B3LYP-D4/C-PCM with 12 explicit outer waters predicts that the dication [Au(C3H4N2)(OH)(H2O)2]²⁺ in water (square planar, singlet, ligand bound by 1 ring N, protonated at ring N; ligand, in any protonation state: imidazole) has a d_av(Au–N_ring) of 2.000 Å, an Au–O(H) bond length (avg.) of 1.965 Å, a mean Au–O(water) bond distance of 2.030 Å, a number of solute–outer water hydrogen bonds with the solute as donor of 5 and a number of solute–outer water hydrogen bonds with the solute as acceptor of 1.
B3LYP-D4/C-PCM with 12 explicit outer waters gives the aqueous species Au(C2H3N3)(H2O)⁺ (linear, singlet, ligand bound by 1 ring N, protonated at ring N; ligand, in any protonation state: 1,2,4-triazole) a d_av(Au–N_ring) of 2.015 Å, a mean Au–O(water) bond distance of 2.056 Å, a number of solute–outer water hydrogen bonds with the solute as donor of 3 and a number of solute–outer water hydrogen bonds with the solute as acceptor of 1.
B3LYP-D4/C-PCM with 12 explicit outer waters gives aqueous [Au(C3H4N2)(H2O)3]³⁺ (square planar, singlet, ligand bound by 1 ring N, protonated at ring N; ligand, in any protonation state: pyrazole) a d_av(Au–N_ring) of 2.006 Å, a mean Au–O(water) bond distance of 2.001 Å, a number of solute–outer water hydrogen bonds with the solute as donor of 7 and a number of solute–outer water hydrogen bonds with the solute as acceptor of 0.00.
B3LYP-D4/C-PCM with 12 explicit outer waters gives [Au(C2H3N3)(OH)] dissolved in water (linear, singlet, ligand bound by 1 ring N, protonated at ring N; ligand, in any protonation state: 1,2,4-triazole) a d_av(Au–N_ring) of 2.022 Å, an Au–O(H) bond length (avg.) of 2.020 Å, a number of solute–outer water hydrogen bonds with the solute as donor of 2 and a number of solute–outer water hydrogen bonds with the solute as acceptor of 3.